Computed values

crystal, symmetry, case, method, energy relative to the unstrained cell [meV/atom], shear stress [GPa]
trigonal In2AgAu3Sn3, P3m1, applied [11-20]–[0001] shear of +6.75%, SevenNet-0 (machine-learned potential), 1.851, 0.384